Zr/1H-MoTe2 free-standing monolayer with one Te2 double vacancy, both Te atoms of a column removed (one Zr atom), adatom binding site, substrate supercell of 61 atoms; HSE06+rVV10 on r²SCAN+rVV10 geometries; highest filled level relative to the vacuum (on the atom's side) -4.96 eV; lowest empty level relative to the vacuum (on the atom's side) -3.69 eV